Within r2SCAN+U, Co2MnFe3(PO4)6 in R3 is found to have a local magnetic moment on Mn of 2.52 μB.
Na5V3Cl12 in P-62m was studied in r2SCAN+U, where its local magnetic moment on V equals 2.27 μB.